the carbon-depositing step CH3C(O)2CHC(C)O* → CH3C(O)2CHCO* + C* on the (100) face of iridium was studied in harmonic transition-state theory on RPBE//rev-vdW-DF2, where its log10 of the forward rate constant in s⁻¹ at 200 °C equals 3.2, its log10 of the forward rate constant in s⁻¹ at 300 °C equals 5.1, its log10 of the forward rate constant in s⁻¹ at 400 °C equals 6.4 and its common logarithm of the rate constant of the back reaction in s⁻¹ per site, at 300 °C and unit coverages equals 1.6. Within harmonic transition-state theory on optB88-vdW//rev-vdW-DF2, the reaction Mo((CH3)3CN)2(N(CH3)2)2* → Mo((CH3)3CN)(N(CH3)2)2* + (CH3)3CN* on Si-terminated tetragonal MoSi2(112) precovered with 4.8 Cl per nm² (1.65 nm² of surface per periodic cell) (remark: the same calculation in rev-vdW-DF2 missed its lab check on clean surfaces' barriers; the surface itself rearranges; the layer rearranges into a higher form than its reference, and a lower one may exist; only an estimate, as no saddle converged; may be too fast, as any rise to the separated fragments isn't counted) is found to have a log10 of the forward rate constant in s⁻¹ at 200 °C of -13.7, a log10 of the forward rate constant in s⁻¹ at 300 °C of -9.4, a log10 of the forward rate constant in s⁻¹ at 400 °C of -6.3 and a log10 of the reactive sticking probability at 300 °C, assuming no blocking by the layer of -18.6. the reaction ScCp2Cl* → ScCp2* + Cl* on Al/Sc-terminated Al3Sc(111) precovered with 2.5 (Cp) per nm² (2.03 nm² cell) was studied in harmonic transition-state theory on r2SCAN+rVV10//rev-vdW-DF2 (remark: the same calculation in rev-vdW-DF2 missed its lab check on clean surfaces' barriers; an adsorbed state may be short-lived; the surface itself rearranges; may be too fast, as any rise to the separated fragments isn't counted), where its log10 of the forward rate constant in s⁻¹ at 200 °C equals 3.1, its log10 of the forward rate constant in s⁻¹ at 300 °C equals 4.6 and its log10 of the forward rate constant in s⁻¹ at 400 °C equals 5.7. Within harmonic transition-state theory on optB88-vdW//rev-vdW-DF2, the dissociation step *Rh(CH2CHCH2)(CO)2 → *Rh(CO)2 + *CH2CHCH2 on H/Rh(111) with 9.9 H atoms per nm² already on the surface (1.01 nm² of surface per periodic cell) (remark: the same calculation in rev-vdW-DF2 missed its lab check on clean surfaces' barriers; the barrier may be too high, as the path starts above the reactants' lowest state; may be too fast, as any rise to the separated fragments isn't counted) is found to have a log10 of the forward rate constant in s⁻¹ at 200 °C of -3.2, a log10 of the forward rate constant in s⁻¹ at 300 °C of -0.4, a log10 of the forward rate constant in s⁻¹ at 400 °C of 1.5 and a log10 of the reactive sticking probability at 300 °C, assuming no blocking by the layer of 0.0. the reaction TiCpCl3* → Ti(cyclo[CCHCHCHCH])Cl3* + H* on Si/Ti-terminated C54-TiSi2(131) (axes a < b < c) was studied in harmonic transition-state theory on r2SCAN+rVV10//rev-vdW-DF2 (remark: the same calculation in rev-vdW-DF2 missed its lab check on barriers; the barrier may be too low, as DFT didn't follow the whole path; a much lower path may exist; it probably has a faster way to split), where its log10 of the forward rate constant in s⁻¹ at 200 °C equals -4.4, its log10 of the forward rate constant in s⁻¹ at 300 °C equals -1.5, its log10 of the forward rate constant in s⁻¹ at 400 °C equals 0.5 and its log10 of the fraction of gas-phase collisions with the surface that lead to reaction at 300 °C equals 0.0. the reaction Ru(CH3NC(CH3)NCH2)(Me-amd)* → Ru(Me-amd)* + CH3NC(CH3)NCH2* on Ru(10-15) (Me-amd: N,N'-dimethylacetamidinate) was studied in harmonic transition-state theory on r2SCAN+rVV10//rev-vdW-DF2 (remark: the same calculation in rev-vdW-DF2 missed its lab check on barriers), where its log10 of the forward rate constant in s⁻¹ at 200 °C equals 10.6, its log10 of the forward rate constant in s⁻¹ at 300 °C equals 10.9, its log10 of the forward rate constant in s⁻¹ at 400 °C equals 11.2 and its common logarithm of the rate constant of the back reaction in s⁻¹ per site, at 300 °C and unit coverages equals 6.6. Within harmonic transition-state theory on r2SCAN+rVV10//rev-vdW-DF2, the step in which adsorbed Mo(CH3)Cl4 and adsorbed H react to give adsorbed MoCl4 and adsorbed CH4 on Mo(111) (remark: the same calculation in rev-vdW-DF2 missed its lab check on barriers; the path may rise further; a lower minimum lies just before the saddle; only an estimate, as no saddle converged; further bonds break past the saddle) is found to have a log10 of the forward rate coefficient in s⁻¹ per surface site at 200 °C, for unit coverages of the reactants of 9.2, a log10 of the forward rate coefficient in s⁻¹ per surface site at 300 °C, for unit coverages of the reactants of 10.6 and a log10 of the forward rate coefficient in s⁻¹ per surface site at 400 °C, for unit coverages of the reactants of 11.5. Within harmonic transition-state theory on r2SCAN+rVV10//rev-vdW-DF2, the reaction Ni(Me-amd)* → Ni* + Me-amd* on Si-terminated NiSi2(111) precovered with 5.2 CH3 per nm² (1.15 nm² cell, Me-amd: N,N'-dimethylacetamidinate) (remark: the same calculation in rev-vdW-DF2 missed its lab check on clean surfaces' barriers; the barrier may be too high, as the path starts above the reactants' lowest state; the saddle has no imaginary mode on a rigid slab) is found to have a log10 of the forward rate constant in s⁻¹ at 200 °C of -4.4, a log10 of the forward rate constant in s⁻¹ at 300 °C of -1.4, a log10 of the forward rate constant in s⁻¹ at 400 °C of 0.7 and a common logarithm of the rate constant of the back reaction in s⁻¹ per site, at 300 °C and unit coverages of 0.6.